Computed values

At the DFT-r2SCAN level, an O atom (bonded to 2 Ga and 1 Zn at 1.87 to 1.99 Å) in amorphous InGaZnO4 of low density (4.75 g/cm³) (defect-free, quenched sample 7) (remark: such values missed their lab check; a learned potential made the glass) shows a ¹⁷O QCC (C_Q) of 4.76 MHz and a quadrupolar asymmetry of 0.15.